Formula & System & Theory & Remark & Result \\
\hline
an extra H atom in amorphous Ru50Ta50 & in one cell, at the highest saddle of the easiest endless path, with nearby atoms Ta 1.83, Ta 1.85, Ta 1.88 Å away, without zero-point energy & PBEsol on rescaled r²SCAN geometries & the same calculation in r2SCAN missed its lab check on diffusion barriers; for H in metallic glasses such barriers are mostly above the measured ones; a learned potential made the glass & activation energy for permeation per atom relative to H2 gas 0.17 eV; diffusion energy barrier 0.61 eV \\
an extra O atom in amorphous Ru37Ta37N26 & in one cell, at the highest saddle of the easiest endless path, with nearby atoms Ru 2.01, Ta 2.01, Ta 2.02 Å away, without zero-point energy & PBEsol on rescaled r²SCAN geometries & not checked against measurements; for H in metallic glasses such barriers are mostly above the measured ones; a learned potential made the glass & permeation activation energy (per atom, referenced to gas-phase triplet O2) -0.72 eV; diffusion energy barrier 2.93 eV \\
additional O atom in a-Ta50Si20N30 & in one cell, at the highest saddle of the easiest endless path, with nearby atoms Ta 1.96, Ta 1.96, Ta 1.97 Å away, without zero-point energy & RPBE on rescaled r²SCAN geometries & not checked against measurements; for H in metallic glasses such barriers are mostly above the measured ones; a learned potential made the glass & permeation activation energy (per atom, referenced to gas-phase triplet O2) -0.64 eV \\
additional H atom in a-MoN & in one cell, at the highest saddle of the easiest endless path, with nearby atoms Mo 1.70, Mo 1.76, Mo 1.78, N 1.92 Å away, without zero-point energy & r2SCAN & not checked against measurements; for H in metallic glasses such barriers are mostly above the measured ones; a learned potential made the glass & activation energy for permeation per atom relative to H2 gas 1.23 eV; diffusion energy barrier 1.52 eV \\
additional Cl atom in a-MoN & in one cell, at the highest saddle of the easiest endless path, with nearby atoms Mo 2.24, Mo 2.32, Mo 2.41, Mo 2.43, N 2.44, N 2.47, N 2.56 Å away, without zero-point energy & r2SCAN & not checked against measurements; for H in metallic glasses such barriers are mostly above the measured ones; a learned potential made the glass & activation energy for permeation per atom relative to Cl2 gas 3.25 eV \\
additional N atom in a-Ti42Si8N50 & in one cell, at the highest saddle of the easiest endless path, with nearby atoms N 1.39, Ti 2.02, Ti 2.02, Ti 2.13, Ti 2.17 Å away, without zero-point energy & RPBE on rescaled r²SCAN geometries & not checked against measurements; exchange with the host's own atoms wasn't searched, and may be easier; for H in metallic glasses such barriers are mostly above the measured ones; a learned potential made the glass & activation energy for permeation per atom relative to N2 gas 1.67 eV \\
an extra N atom in amorphous WN & in one cell, at the highest saddle of the easiest endless path, with nearby atoms W 1.95, W 2.01, W 2.08, N 2.16, W 2.26 Å away, without zero-point energy & RPBE on rescaled r²SCAN geometries & not checked against measurements; a saddle's energy may be too low, if the glass itself settled; one hop may have a higher saddle; exchange with the host's own atoms wasn't searched, and may be easier; for H in metallic glasses such barriers are mostly above the measured ones; a learned potential made the glass & activation energy for permeation per atom relative to N2 gas 2.53 eV; diffusion energy barrier 2.62 eV \\
additional O atom in a-W36Si14N50 & in one cell, at the highest saddle of the easiest endless path, with nearby atoms W 2.01, W 2.03, W 2.06, Si 2.11, N 2.23 Å away, without zero-point energy & r2SCAN & not checked against measurements; for H in metallic glasses such barriers are mostly above the measured ones; a learned potential made the glass & permeation activation energy (per atom, referenced to gas-phase triplet O2) -0.54 eV; diffusion energy barrier 3.82 eV \\
additional F atom in a-WSi2 & in one cell, at the highest saddle of the easiest endless path, with nearby atoms Si 1.76, Si 1.98, W 2.45 Å away, without zero-point energy & RPBE on rescaled r²SCAN geometries & not checked against measurements; a cell of the glass isn't fully settled; for H in metallic glasses such barriers are mostly above the measured ones; a learned potential made the glass & activation energy for permeation per atom relative to F2 gas 0.23 eV; diffusion energy barrier 1.97 eV \\